DFT results

LaGdO2 in R-3m; r2SCAN; V/N 15.9 Å^3/atom
PdHBr4 in C2/c; r2SCAN+rVV10; V/N 27.8 Å^3/atom
KPdIrO6 in P312; r2SCAN; V/N 15.3 Å^3/atom
La2MgCo in P4/mmm; r2SCAN; V/N 27.4 Å^3/atom
RaSiO3 in P212121; r2SCAN; V/N 17.1 Å^3/atom
BaNiC2 in Amm2; r2SCAN; V/N 15.7 Å^3/atom
K3Na2LiPoO6 in Cc; r2SCAN; V/N 15.1 Å^3/atom
TiIrSn in Pnma; r2SCAN; V/N 17.9 Å^3/atom
AuPaI6 in P-1; r2SCAN+rVV10; V/N 40.9 Å^3/atom
CsV2Cl6 in C2/m; r2SCAN+U+rVV10; V/N 29.8 Å^3/atom
Sc6RhZn5 in Cmmm; r2SCAN; V/N 18.1 Å^3/atom
Ra5SrS6 in C2/m; r2SCAN+rVV10; V/N 34.2 Å^3/atom
Cs3RbK2As2 in P3m1; r2SCAN+rVV10; V/N 42.1 Å^3/atom
WFe3Pt12 in P4/mmm; r2SCAN; V/N 14.8 Å^3/atom
GdNi4P2 in P42/mnm; r2SCAN; V/N 12.9 Å^3/atom
K3NiOs2O9 in P-3m1; r2SCAN+U; V/N 12.0 Å^3/atom
RbNa2(CO3)2 in C2/m; r2SCAN; V/N 14.8 Å^3/atom
Sr2Ge3Si in Fmmm; r2SCAN; V/N 25.3 Å^3/atom
Y5CoAg2 in Pbam; r2SCAN; V/N 26.0 Å^3/atom
Sr3Rh3Cu8 in Immm; r2SCAN; V/N 18.5 Å^3/atom
Rb2BePo2 in Ibam; r2SCAN+rVV10; V/N 38.0 Å^3/atom
PdPtAuIn in Pmmm; r2SCAN; V/N 16.7 Å^3/atom
ScPd7P2 in I4/mmm; r2SCAN; V/N 15.4 Å^3/atom
K2Y2HfSe6 in C2/m; r2SCAN+rVV10; V/N 29.5 Å^3/atom